crystal	space group	functional	remark	ΔE$_{mix}$ vs. Amm2 W$_3$Mo$_3$B$_2$P$_2$ and Amm2 W$_3$Ta$_3$B$_2$P$_2$ [meV per atom]
W$_3$TaMo$_2$B$_2$P$_2$	#6	DFT (PBE)	doubtful: it includes the strain energy of another functional's geometry	8.430